First-principles data

Fe4Co5Al3 [Imm2] | PET-OMat-S (machine-learned potential) | formation energy -0.34 eV/atom
Hg3BiI3 [Pm] | vdW-DF3-opt1 (remark: doubtful: it includes the strain energy of another functional's geometry) | formation energy -0.33 eV/atom
InSnBi [P3m1] | hybrid DFT (HSE06) (remark: doubtful: it includes the strain energy of another functional's geometry) | formation energy 0.11 eV/atom
Ta3Nb2W5 [P2/m] | vdW-DF-C09 (remark: doubtful: it includes the strain energy of another functional's geometry) | formation energy -0.07 eV/atom
Hf2Ti2N3 [C2/m] | hybrid DFT (HSE06) (remark: doubtful: it includes the strain energy of another functional's geometry) | formation energy -1.66 eV/atom
AgMnO4 [P2_1/c] | r2SCAN+rVV10 (remark: doubtful: it includes the strain energy of another functional's geometry) | formation energy -1.03 eV/atom
CoNiAs [F-43m] | r2SCAN+rVV10 | formation energy -0.11 eV/atom
Ag3PS4 [Pmn2_1] | hybrid DFT (HSE06) | formation energy -0.28 eV/atom
Sc4AlN3 [P6_3/mmc] | MACE-MPA-0 (machine-learned potential) | formation energy -1.56 eV/atom
Sr2La3ScSn2O12 [R3] | DFT (r2SCAN) | formation energy -3.12 eV/atom
Au2Cu3Al2 [C2/m] | hybrid DFT (HSE06) (remark: doubtful: it includes the strain energy of another functional's geometry) | formation energy -0.25 eV/atom
Mg8Cu5AuGe2 [C2/m] | PET-OMat-S (machine-learned potential) | formation energy -0.16 eV/atom
Ti6As2O [C2/m] | mBEEF (remark: doubtful: it includes the strain energy of another functional's geometry) | formation energy -1.20 eV/atom
Sc2NiAg [P4/mmm] | DFT (r2SCAN) | formation energy -0.38 eV/atom
14H-PbI2 | r2SCAN+rVV10 | formation energy -1.01 eV/atom [observed: PbI2 (trigonal, P-3m1): formation enthalpy -175.5 kJ/mol (298 K)]
RhPt2Ge4 [C2/m] | SevenNet-0 (machine-learned potential) | formation energy -0.45 eV/atom
Sr3Sn2O7 [Cmcm] | DFT (r2SCAN) | formation energy -2.58 eV/atom
BaSr2SnO [P4/mmm] | MACE-MPA-0 (machine-learned potential) | formation energy -1.51 eV/atom
MgLa2Zn [P4/mmm] | mBEEF (remark: doubtful: it includes the strain energy of another functional's geometry) | formation energy -0.23 eV/atom
Hg4ZnCd5S6Te4 [Cm] | DFT (PBEsol) | formation energy -0.37 eV/atom
CrCoPt2 [I4/mmm] | SevenNet-0 (machine-learned potential) (remark: not the ground state) | formation energy -0.19 eV/atom
MgHg2Zn2Se5 [I-4m2] | MS-B86bl (remark: doubtful: it includes the strain energy of another functional's geometry) | formation energy -0.56 eV/atom
Ca3AuSn3Ge2 [P-62m] | hybrid DFT (HSE06) (remark: doubtful: it includes the strain energy of another functional's geometry) | formation energy -0.52 eV/atom
Ga2Al3Sb2P3 [Cm] | MS2 (remark: doubtful: it includes the strain energy of another functional's geometry) | formation energy -0.42 eV/atom